GGA-PBEsol gives the (010) face of barium magnesium fluoride (BaMgF4) (#36) (14.6 Å thick film) a γ_surf of 0.32 J m⁻². r2SCAN+SOC gives the (110) face of MgInSnBi (#99) (9.7 Å thick film) (remark: doubtful: it includes the strain energy of another functional's geometry) a γ_surf of 0.31 J m⁻². PET-OMat-S (machine-learned potential) predicts that the (100) face of ruthenium diboride (RuB2) (#59) (5.7 Å thick film) has a γ_surf of 2.34 J m⁻². HSE12s gives the (010) face of Cu2HgGeSSe3 (#8) (4.0 Å thick film) (remark: doubtful: it includes the strain energy of another functional's geometry) a γ_surf of 0.36 J m⁻². r²SCAN gives the (100) face of Au2ZnAl2 (#59) (10.7 Å thick film) a γ_surf of 1.09 J m⁻². SG4 gives the (010) face of SnZrS3 (#62) (3.7 Å thick film) (remark: doubtful: it includes the strain energy of another functional's geometry) a γ_surf of 0.35 J m⁻². GGA-PBEsol predicts that the (11-20) surface of WCoNi2Si5 (P3m1) (5.6 Å film) has a γ_surf of 1.91 J m⁻². r2SCAN+rVV10 gives the (11-20) surface of SrPtZn (P-6m2) (6.5 Å film) a γ_surf of 1.11 J m⁻². HSE03+SOC gives the (110) face of RhNiAl2 (#225) (4.1 Å thick film) (remark: doubtful: it includes the strain energy of another functional's geometry) a γ_surf of 1.79 J m⁻². MEAM (force field) predicts that the (311) face of L12 MnNi3 (4.2 Å thick film) has a γ_surf of 2.00 J m⁻². SevenNet-l3i5 (machine-learned potential) predicts that the (001) face of TiNiAs (#62) (10.6 Å thick film) has a γ_surf of 1.60 J m⁻². PET-OMAD-S (machine-learned potential) gives the (110) face of Mg5Rh4Pd (#123) (8.8 Å thick film) a γ_surf of 1.57 J m⁻².